Calculated properties

* surface reaction Ru(CH<sub>3</sub>C(CH<sub>2</sub>)CC(CH<sub>2</sub>)CH<sub>3</sub>)_ads → Ru_ads + CH<sub>3</sub>C(CH<sub>2</sub>)CC(CH<sub>2</sub>)CH<sub>3</sub>_ads on Ru(10-11): rev-vdW-DF2 (remark: this method puts whole depositions too far uphill) reaction energy (each species adsorbed separately) -0.28 eV
* the gas-phase ion-pair formation e⁻ + Htriaz → triaz⁺ + H⁻ + e⁻, parent molecule: 1,3-diisopropyltriazene, triaz: the neutral radical of the 1,3-diisopropyltriazenido ligand: PBE0-D3(BJ)//ωB97X-D3(BJ) (remark: not checked against measurements) thermochemical threshold energy at 0 K 9.61 eV